[r2SCAN] hafnium vanadium titanium oxide HfVTi2O8 (#25): volumetric mass density = 6.240 g/cm3, mean distance to the closest neighbouring atom = 1.921 Å, cell length a = 3.382 Å, lattice parameter b = 3.434 Å, average distance from the V site to its 4 nearest neighbors = 1.902 Å
[PBEsol] FeInO3 (R32): magnetic moment per atom = 0.00 μB per atom